Relaxed structures from a DFT study of C on Si's site near the interface of SiO2 on Si0.75Ge0.25(001) strained to Si

They can include metastable forms and reference structures, such as a clean host or a free molecule. Learned potentials proposed many of the starting structures, and made any amorphous part.

A periodic cell (CGe40H12O138Si225), relaxed in HSE06:
416
Lattice="10.8886 10.8886 0 -10.8886 10.8886 0 0.5327 0.1803 30.2467" pbc="T T T"
O -8.062 8.188 0.162
O 2.824 8.19 0.176
O -2.559 2.709 0.263
O -2.558 13.595 0.273
Si 1.668 7.093 0.611
Si -6.941 9.308 0.638
Si 3.944 9.313 0.646
Si -6.46 15.006 0.644
Si 4.422 15.013 0.636
Si 1.67 17.983 0.605
Si -9.582 12.143 0.688
Si 1.298 12.153 0.721
Si -1.715 20.006 0.744
Si -1.432 3.768 0.841
Si -3.418 7.37 0.781
Si -1.726 9.106 0.758
Si -3.633 12.448 0.774
Si 7.258 12.452 0.774
Si -1.44 14.663 0.849
Si -3.414 18.269 0.777
Si 2.832 5.413 1.856
Si 2.832 16.306 1.857
Si -2.553 5.513 1.982
Si -5.295 8.196 1.952
Si 0.104 8.198 1.98
Si 5.594 8.198 1.952
Si -8.058 10.911 1.979
Si 2.83 10.914 1.992
Si -2.56 16.409 1.986
Si 0.107 19.09 1.974
Si -2.587 10.846 2.105
Si 8.304 10.848 2.101
Si -5.2 13.649 2.066
Si 5.687 13.655 2.057
Si 0.06 2.577 2.163
Si 0.062 13.49 2.181
Si 1.511 4.051 3.305
Si -6.677 6.778 3.267
Si 4.21 6.777 3.267
Si -6.675 12.289 3.327
Si 4.217 12.294 3.328
Si 1.516 14.954 3.317
Si -3.885 4.145 3.401
Si -1.182 6.802 3.383
Si -9.41 9.546 3.352
Si -4.026 9.546 3.411
Si 1.475 9.545 3.358
Si 6.864 9.549 3.409
Si -3.887 15.034 3.407
Si -1.182 17.697 3.381
Si -1.269 12.17 3.523
Si 9.618 12.168 3.523
Si -8.013 8.168 4.666
Si -2.587 8.182 4.718
Si 2.874 8.166 4.669
Si -8.013 13.642 4.718
Si 2.88 13.646 4.72
Ge 5.541 16.337 4.746
Si -2.587 19.075 4.718
Si -2.576 2.754 4.786
Ge 0.151 5.397 4.752
Ge 0.127 10.819 4.846
Ge -5.375 10.909 4.786
Ge 5.516 10.913 4.786
Si -2.575 13.642 4.789
Ge -5.353 16.337 4.75
Ge 0.151 16.297 4.756
Ge 0.129 21.708 4.841
Ge 1.533 6.822 6.136
Si -6.729 9.503 6.14
Si 4.16 9.505 6.138
Ge 1.538 17.716 6.136
Si -1.222 4.059 6.177
Ge -3.944 6.838 6.154
Si -1.277 9.475 6.196
Ge -9.372 12.281 6.159
Ge -3.96 12.294 6.182
Ge 1.519 12.282 6.158
Ge 6.93 12.298 6.182
Si -6.7 14.968 6.158
Si -1.22 14.95 6.175
Si 4.196 14.97 6.157
Ge -3.945 17.729 6.151
Si -1.275 20.369 6.192
Si -2.581 5.425 7.525
Si 0.11 8.147 7.54
Si -5.349 8.197 7.534
Si 5.54 8.201 7.532
Si -8.041 10.869 7.535
Si 2.849 10.871 7.537
Si -2.581 16.315 7.52
Si 2.874 16.332 7.548
Si 0.114 19.042 7.532
Si 0.12 2.727 7.564
Si 2.866 5.442 7.553
Si -2.596 10.879 7.554
Si 8.295 10.886 7.551
Si -5.346 13.646 7.552
Si 0.124 13.618 7.562
Si 5.548 13.651 7.555
Si 1.505 4.067 8.903
Si -1.247 6.788 8.892
Si 4.196 6.84 8.91
Si -3.976 9.53 8.903
Si 1.478 9.511 8.885
Si 6.915 9.538 8.896
Si -6.711 12.272 8.872
Si -1.256 12.263 8.915
Si 4.182 12.277 8.872
Si 9.63 12.265 8.921
Si -3.939 14.97 8.892
Si 1.515 14.958 8.895
Si 6.95 14.974 8.904
Si -1.242 17.684 8.877
Si 4.199 17.726 8.914
Si 1.478 20.399 8.885
Si -2.608 8.153 10.235
Si -2.598 19.052 10.22
Ge 0.104 5.4 10.29
Si 2.843 8.205 10.286
Ge -5.37 10.914 10.275
Ge 0.106 10.864 10.291
Ge 5.525 10.922 10.274
Si -8.017 13.623 10.277
Si -2.598 13.633 10.293
Si 2.879 13.63 10.277
Si 8.291 13.639 10.306
Ge -5.319 16.33 10.278
Ge 0.114 16.3 10.268
Ge 5.57 16.334 10.294
Si 2.84 19.089 10.285
Ge 0.106 21.75 10.289
Si -1.298 9.476 11.636
Si 9.593 9.478 11.639
Si -1.251 4.06 11.731
Ge -3.934 6.831 11.723
Ge 1.505 6.795 11.684
Ge 6.963 6.835 11.686
Si -6.74 9.575 11.687
Si 4.156 9.585 11.684
Ge -9.367 12.256 11.686
Ge -4.006 12.308 11.711
Ge 1.53 12.262 11.682
Ge 6.881 12.317 11.719
Si -6.674 14.959 11.68
Si -1.241 14.957 11.69
Si 4.21 14.966 11.695
Ge 1.502 17.685 11.686
Si 0.036 8.118 13.009
Si -5.368 8.244 13.017
Si 5.545 8.246 12.988
Si -2.67 10.817 12.983
Si 8.227 10.829 12.983
Si 0.139 13.616 13.039
Si 0.036 19.006 13.017
Si 0.138 2.703 13.067
Si -2.585 5.423 13.129
Si 2.912 5.427 13.065
Si -8.046 10.904 13.148
Si -2.57 16.319 13.075
Si 2.898 16.321 13.08
Si 2.855 10.919 13.151
Si -5.372 13.678 13.162
Si 5.515 13.686 13.177
Si -1.277 12.172 14.231
Si 1.416 9.44 14.316
Si 9.604 12.155 14.279
Si 1.404 20.328 14.338
Si 1.556 4.051 14.402
Si 4.258 6.895 14.358
Si -4.028 9.538 14.427
Si 6.873 9.542 14.408
Si 1.529 14.953 14.414
Si 4.217 17.791 14.395
Si -1.26 6.814 14.491
Si -3.923 15.027 14.484
Si 6.932 15.022 14.547
Si -1.274 17.692 14.475
Si -6.723 12.317 14.565
Si 4.164 12.342 14.586
Si 10.889 10.733 15.647
Si 0.001 10.756 15.587
Si 2.802 8.162 15.697
Si -2.522 13.531 15.656
Si 8.362 13.521 15.707
Si 2.754 19.05 15.749
Ge 0.2 5.422 15.784
Ge 5.775 5.764 15.825
Si -2.646 8.223 15.8
Si 8.26 8.233 15.781
Ge 0.149 16.301 15.801
Ge -5.194 5.759 15.885
Ge -5.325 10.928 15.914
Ge 5.58 10.922 15.894
Si 3.021 2.988 15.957
Si 2.982 13.901 15.977
O 1.058 0.898 16.317
O 1.057 11.77 16.319
Si -0.829 3.643 16.949
Si -0.84 14.495 16.953
Si 4.221 4.627 17.08
Si 1.808 6.573 17.103
Si -6.949 9.627 17.11
Si 3.952 9.627 17.081
Si -1.496 9.761 17.081
Si -3.587 12.077 17.131
Si 9.417 9.687 17.156
Si 7.308 12.02 17.161
Si 4.077 15.58 17.153
Si 1.64 17.531 17.169
Si 0.791 2.046 17.43
O 2.302 2.647 17.446
Si 0.78 12.896 17.449
Ge -3.976 7.192 17.498
Ge 6.932 7.223 17.478
O 2.281 13.52 17.467
O 3.024 5.614 17.637
O -2.528 10.924 17.63
O 8.368 10.861 17.684
O 2.862 16.562 17.731
H -7.866 10.563 17.814
H 3.02 10.557 17.771
H -1.264 4.022 18.305
O -5.815 14.937 18.339
H -1.277 14.868 18.308
O 0.809 18.347 18.342
O 1.074 7.209 18.405
O -0.917 8.963 18.393
O 6.747 12.929 18.397
O -4.014 13 18.407
O 4.938 14.919 18.373
O -1.005 19.732 18.524
Si -5.56 8.582 18.623
Si 5.33 8.588 18.6
O 0.255 1.301 18.755
O 0.277 12.128 18.779
O -1.187 17.456 18.987
C -0.365 18.594 19.031
O -3.398 4.486 19.131
Si -0.278 7.672 19.144
Si 6.257 14.312 19.082
Si -4.489 14.393 19.078
O -3.273 15.483 19.116
O -1.325 6.423 19.177
Si -2.771 17.039 19.331
Si -2.906 6.03 19.365
O -4.945 9.861 19.466
O 5.926 9.868 19.456
O 4.758 7.546 19.735
O -6.146 7.553 19.767
Si 0.038 1.19 20.342
O -0.015 18.854 20.339
Si 0.007 12.126 20.366
O 0.155 8.141 20.627
O 5.797 13.974 20.575
O -4.954 14.071 20.576
O -1.578 12.041 20.735
O 9.353 12.083 20.768
O 0.624 21.508 20.761
O 0.626 13.493 20.929
O -2.967 17.277 20.943
O 0.779 2.461 20.976
O -3.161 6.334 20.95
Si -5.246 10.421 20.96
Si 5.622 10.413 20.954
O 0.696 10.778 20.958
O -6.161 11.743 20.988
O 4.599 11.656 21.011
O 3.217 13.839 21.228
O -7.544 13.911 21.206
Si 4.607 7.65 21.347
Si -0.09 20.162 21.318
Si -6.344 7.697 21.372
Si 4.675 13.214 21.442
Si -6.081 13.297 21.428
Si 0.06 9.431 21.595
O 9.244 9.615 21.621
O -3.841 10.823 21.617
O 7.007 10.957 21.564
O 1.607 4.902 21.693
O 3.099 7.203 21.712
O 1.575 15.838 21.687
O 3.04 18.124 21.727
Si 1.87 3.287 21.82
O -6.032 9.245 21.76
O 4.949 9.182 21.775
Si 8.584 11.082 21.798
Si 1.756 14.218 21.815
O -1.514 9.689 21.877
Si -2.289 11.106 21.863
O 5.638 6.679 22.116
O -5.349 6.753 22.212
Si -3.873 6.134 22.395
Si -3.746 17.043 22.362
Si 2.366 6.039 22.562
Si 2.356 16.935 22.581
O 0.644 19.805 22.698
O -3.944 4.572 22.826
O -3.792 15.493 22.854
O 0.821 9.145 22.979
O 5.188 13.405 22.964
O -5.585 13.481 22.958
O 1.702 2.735 23.324
O 8.81 11.631 23.294
O -2.134 11.82 23.292
O 1.525 13.672 23.313
O 3.516 16.099 23.339
O 3.524 5.247 23.364
O -3.143 6.953 23.584
O -3.077 17.901 23.566
O 1.377 6.691 23.652
O 1.409 17.566 23.724
Si -4.596 14.443 23.805
Si 6.211 14.362 23.773
H 2.118 3.191 24.059
H 1.97 14.085 24.056
Si 0.682 18.967 24.07
Si 0.695 8.06 24.165
O -0.839 7.753 24.476
O 7.278 13.411 24.516
O -0.794 18.649 24.585
Si -2.778 12.105 24.734
Si 8.131 12.051 24.69
O -3.617 13.484 24.655
Si 3.979 5.119 24.895
Si -2.281 7.237 24.922
O 5.362 15.167 24.893
O -5.473 15.284 24.877
Si 3.964 15.966 24.876
Si -2.258 18.133 24.945
O -3.71 10.838 25.171
O 7.184 10.823 25.191
O 1.452 19.778 25.222
O 1.386 8.63 25.49
O 4.135 17.429 25.517
O 2.817 4.198 25.562
O 4.082 6.572 25.572
O 2.77 15.1 25.555
O 9.346 12.358 25.708
O -2.156 16.722 25.75
O -2.137 5.846 25.751
O -1.546 12.325 25.755
O -2.923 8.397 25.864
O 7.97 8.387 25.893
O -5.443 8.837 25.964
O 5.454 8.83 25.974
H 2.84 10.607 26.096
Si -4.002 9.574 26.152
Si 6.892 9.564 26.172
H -7.978 10.697 26.17
O 0.772 2.723 26.381
O 0.774 13.587 26.393
Si -8.739 9.503 26.549
Si -6.355 7.656 26.617
Si 4.555 7.663 26.668
Si 2.152 9.44 26.657
Si -0.722 2.257 26.845
Si 2.052 3.588 26.849
Si -0.716 13.13 26.872
Si 2.048 14.465 26.852
O -7.713 8.37 27.143
O -1.531 3.626 27.199
Si -1.918 5.206 27.22
O -1.518 14.507 27.204
Si -1.907 16.085 27.217
O 3.251 8.4 27.282
O -7.775 13.53 27.609
O 3.126 13.517 27.586
O 1.03 20.82 27.648
O -3.964 10.191 27.657
O 6.924 10.182 27.676
O -5.586 15.045 27.661
O 5.292 15.053 27.657
O 1.624 4.812 27.8
O -5.536 6.847 27.773
O 5.404 6.836 27.782
O 1.088 9.953 27.767
O 1.631 15.673 27.827
O -0.714 6.035 27.948
O -0.695 16.92 27.924
O -3.3 5.393 28.029
O -5.523 12.341 27.989
O 5.377 12.348 27.994
O -0.534 1.193 28.061
O -0.521 12.084 28.1
O -3.275 16.256 28.052
Si -6.314 13.721 28.265
Si 4.575 13.723 28.26
Si -4.854 16.337 28.337
Si 6.01 16.357 28.325
Si 11.049 10.768 28.731
Si -4.732 11.129 28.73
Si 6.156 11.131 28.739
Si 0.582 5.539 28.793
Si 0.148 10.772 28.796
Si 0.584 16.424 28.794
O -0.955 9.759 29.429
O 9.961 9.773 29.419
O 1.387 6.73 29.529
O 1.39 17.618 29.524
H -3.166 7.31 29.595
O -5.775 10.201 29.551
O 5.104 10.213 29.56
H -3.164 18.201 29.593
O -3.669 11.836 29.712
O 7.223 11.831 29.719
O -6.453 14.025 29.849
O 4.42 14.034 29.842
O 0.037 4.459 29.854
O 0.019 15.362 29.861
O -5.097 16.253 29.943
O 5.776 16.266 29.933
H 2.407 2.438 30.036
O -9.819 11.24 29.977
H 2.39 13.284 30.008
O 0.989 11.238 30.089
